| compound | system | method | remark | C_Q(¹⁷O) [MHz] |
|---|---|---|---|---|
| amorphous InGaZnO4 generated with a cooling rate of 3 K/ps | O atom (bonded to 2 In and 1 Ga; 2.77 Å from the defect) at an O vacancy holding one H (charge +1; as H on metal; the missing O was bonded to 2 In and 1 Ga; nearest metals Ga at 1.8 Å, In at 2.0 Å, In at 2.4 Å, Zn at 3.2 Å and Zn at 3.3 Å) | HSE06 on r2SCAN geometries | such values missed their lab check; a learned potential made the glass | 4.62 |